Simulation summary

crystal  symmetry  system  method  remark  result
NaScTe2  I4/mcm  -  PET-OMat-S+D3(BJ) (machine-learned potential)  doubtful: the cell is unstable against strain in DFT  single-crystal elastic constant C11 16.93 GPa; single-crystal elastic constant C12 31.97 GPa; single-crystal elastic constant C13 10.86 GPa; single-crystal elastic constant C33 82.49 GPa; single-crystal elastic constant C44 -10.71 GPa
BiLiO3  R-3  -  MACE-MPA-0 (machine-learned potential)  -  single-crystal elastic constant C11 149.5 GPa; single-crystal elastic constant C12 69.45 GPa; single-crystal elastic constant C13 13.40 GPa; single-crystal elastic constant C33 71.79 GPa; single-crystal elastic constant C44 0.68 GPa
AlCdS4Sb  I-4  -  PET-OMAD-S (machine-learned potential)  -  single-crystal elastic constant C11 42.90 GPa; single-crystal elastic constant C12 33.11 GPa; single-crystal elastic constant C13 21.26 GPa; single-crystal elastic constant C33 39.44 GPa; single-crystal elastic constant C44 -44.10 GPa
YAg2ScH8  I-4  -  PET-MAD-S 1.6 (machine-learned potential)  -  single-crystal elastic constant C11 81.48 GPa; single-crystal elastic constant C12 67.44 GPa; single-crystal elastic constant C13 50.78 GPa; single-crystal elastic constant C33 133.2 GPa; single-crystal elastic constant C44 -3.39 GPa
Ni3Cu3Sn2  R-3m  -  MACE-MPA-0 (machine-learned potential)  -  single-crystal elastic constant C11 221.1 GPa; single-crystal elastic constant C12 109.2 GPa; single-crystal elastic constant C13 80.34 GPa; single-crystal elastic constant C33 230.4 GPa; single-crystal elastic constant C44 23.46 GPa
BiMgPRu  R3m  -  SevenNet-0 (machine-learned potential)  -  single-crystal elastic constant C11 33.86 GPa; single-crystal elastic constant C12 51.15 GPa; single-crystal elastic constant C13 31.98 GPa; single-crystal elastic constant C33 88.12 GPa; single-crystal elastic constant C44 -12.29 GPa
As2Hf3S3  P-62m  -  PET-OMAD-S (machine-learned potential)  -  single-crystal elastic constant C11 229.8 GPa; single-crystal elastic constant C12 99.72 GPa; single-crystal elastic constant C13 33.05 GPa; single-crystal elastic constant C33 141.1 GPa; single-crystal elastic constant C44 -2.32 GPa
HfO2  I4/m  -  PET-OMat-S (machine-learned potential)  -  single-crystal elastic constant C11 38.54 GPa; single-crystal elastic constant C12 -24.40 GPa; single-crystal elastic constant C13 -65.58 GPa; single-crystal elastic constant C33 108.5 GPa; single-crystal elastic constant C44 35.12 GPa
B2 NbRu  Pm-3m  -  MACE-MPA-0 (machine-learned potential)  doubtful: the cell is unstable against strain in DFT  single-crystal elastic constant C11 137.2 GPa; single-crystal elastic constant C12 216.6 GPa; single-crystal elastic constant C44 34.82 GPa
CO4Si  P4/nbm  -  MACE-MPA-0 (machine-learned potential)  doubtful: the cell is unstable against strain in DFT  single-crystal elastic constant C11 163.7 GPa; single-crystal elastic constant C12 755.7 GPa; single-crystal elastic constant C13 258.1 GPa; single-crystal elastic constant C33 859.0 GPa; single-crystal elastic constant C44 119.1 GPa
O6Pb2SnTi  P4mm  -  MACE-MPA-0 (machine-learned potential)  -  single-crystal elastic constant C11 223.4 GPa; single-crystal elastic constant C12 62.81 GPa; single-crystal elastic constant C13 67.90 GPa; single-crystal elastic constant C33 70.32 GPa; single-crystal elastic constant C44 -41.67 GPa
AuCaNiP2  I-4m2  -  MACE-MPA-0 (machine-learned potential)  -  single-crystal elastic constant C11 104.8 GPa; single-crystal elastic constant C12 104.1 GPa; single-crystal elastic constant C13 89.03 GPa; single-crystal elastic constant C33 179.4 GPa; single-crystal elastic constant C44 -30.41 GPa
Ag3Cu2CoSn2  R3m  -  MACE-MPA-0 (machine-learned potential)  -  single-crystal elastic constant C11 127.8 GPa; single-crystal elastic constant C12 86.62 GPa; single-crystal elastic constant C13 68.16 GPa; single-crystal elastic constant C33 127.9 GPa; single-crystal elastic constant C44 -4.16 GPa
Fe4C  Pm-3m  -  DFT (r2SCAN)  doubtful  single-crystal elastic constant C11 214.8 GPa; single-crystal elastic constant C12 184.8 GPa; single-crystal elastic constant C44 -72.57 GPa
MgO4W  I4_1/amd  -  DFT (PBE)  doubtful: the cell is unstable against strain in DFT  single-crystal elastic constant C11 68.19 GPa; single-crystal elastic constant C12 187.4 GPa; single-crystal elastic constant C13 73.16 GPa; single-crystal elastic constant C33 73.29 GPa; single-crystal elastic constant C44 -8.62 GPa
MoNi  P-6m2  -  WC  doubtful: the cell is unstable against strain in DFT  single-crystal elastic constant C11 270.7 GPa; single-crystal elastic constant C12 327.9 GPa; single-crystal elastic constant C13 155.9 GPa; single-crystal elastic constant C33 441.6 GPa; single-crystal elastic constant C44 97.52 GPa
ScBN2  R-3m  -  r2SCAN+D3(BJ)-ATM  doubtful: the cell is unstable against strain in DFT  single-crystal elastic constant C11 265.5 GPa; single-crystal elastic constant C12 378.0 GPa; single-crystal elastic constant C13 122.4 GPa; single-crystal elastic constant C33 580.2 GPa; single-crystal elastic constant C44 -15.47 GPa
AlPd  Pm-3m  on the lattice of PdIn  SevenNet-l3i5 (machine-learned potential)  -  single-crystal elastic constant C11 31.14 GPa; single-crystal elastic constant C12 42.58 GPa; single-crystal elastic constant C44 -0.14 GPa
AuGaLiPt  F-43m  -  PET-OMAD-S (machine-learned potential)  -  single-crystal elastic constant C11 120.0 GPa; single-crystal elastic constant C12 134.2 GPa; single-crystal elastic constant C44 39.68 GPa
C3Ge2NbSi4  P3m1  -  MACE-MPA-0 (machine-learned potential)  -  single-crystal elastic constant C11 218.9 GPa; single-crystal elastic constant C12 106.4 GPa; single-crystal elastic constant C13 61.30 GPa; single-crystal elastic constant C33 166.5 GPa; single-crystal elastic constant C44 -31.39 GPa
GeInNi2  Fm-3m  -  DFT (PBEsol)  doubtful: the cell is unstable against strain in DFT  single-crystal elastic constant C11 170.4 GPa; single-crystal elastic constant C12 127.6 GPa; single-crystal elastic constant C44 -27.69 GPa
BiInSb2  P-4m2  -  DFT (PBEsol)  doubtful: the cell is unstable against strain in DFT  single-crystal elastic constant C11 39.90 GPa; single-crystal elastic constant C12 32.40 GPa; single-crystal elastic constant C13 35.64 GPa; single-crystal elastic constant C33 47.12 GPa; single-crystal elastic constant C44 -18.24 GPa
AgBi2  P6/mmm  -  DFT (PBE)  doubtful: the cell is unstable against strain in DFT  single-crystal elastic constant C11 46.96 GPa; single-crystal elastic constant C12 84.52 GPa; single-crystal elastic constant C13 19.21 GPa; single-crystal elastic constant C33 112.8 GPa; single-crystal elastic constant C44 -5.42 GPa
beta-NiZn  Pm-3m  -  DFT (PBE)  doubtful: the cell is unstable against strain in DFT  single-crystal elastic constant C11 137.7 GPa; single-crystal elastic constant C12 151.2 GPa; single-crystal elastic constant C44 105.6 GPa